First-principles data

formula	case	theory	remark	result
CH<sub>3</sub>C(CH<sub>2</sub>)N adsorbate on the Co/Si-terminated CoSi(100) facet	-	rev-vdW-DF2	this method missed its lab check	E<sub>form</sub> (ref. CH<sub>4</sub>(g), NH<sub>3</sub>(g), H<sub>2</sub>(g)) 2.55 eV
SiBrCl adsorbed on Si-terminated hexagonal MoSi2(10-11)	-	rev-vdW-DF2	this method missed its lab check; some starts fell apart, so it may be short-lived	E<sub>f</sub> (vs. HCl(g), SiH<sub>4</sub>(g), HBr(g), H<sub>2</sub>(g)) -2.64 eV
self-trapped holes (a peroxide at charge +2) in amorphous In2O3	mean over sites at the top of the valence band, Fermi level at the conduction band minimum, against the perfect film	HSE06 (relaxed in HSE06)	a learned potential made the glass; not checked against measurements, and a related check on crystals missed	defect formation energy, q = +2 2.08 eV; defect formation energy, q = +1 1.29 eV
cyclo[SiSiSi] adsorbed on Rh(111)	-	RPBE//rev-vdW-DF2	the same calculation in rev-vdW-DF2 missed its lab check; an adsorbate's atoms are at most weakly bonded to each other	formation energy w.r.t. SiH<sub>4</sub>(g) + H<sub>2</sub>(g) -3.19 eV